DFT results

When Mn_Si in silicon (charge -1, spin 2, about Cs symmetry, nucleus: Si with 4 Si at 2.33 to 2.36 Å, 3.89 Å from the atom with the most spin, mean of 2 alike) is calculated with r2SCAN on HSE06 geometries (remark: may be spin-contaminated), the net spin on the atom (in its Voronoi cell) is 0.018 electrons.